DFT results

cubic Cl3KMn, -3% (111) biaxial strain / HSE06 hybrid DFT / computed E_gap 5.41 eV